Calculated properties

Compound, Symmetry, Case, Functional, Mean atomic volume [Å³ per atom]
YAl₂CNO, R-3m, -, DFT (PBEsol), 12.1
NbMo, Cmmm, -, DFT (PBEsol), 16.3
MgAg₂SiTe₄, I-42m, -, MACE-MPA-0 (machine-learned potential), 32.3
Pd₃Au, I4/mmm, -1.5% biaxial strain in the (100) plane, SCAN+rVV10, 15.1